According to r2SCAN+rVV10, triclinic BiMoO3 [P1, #1] has a volume of 15.4 Å³ per atom.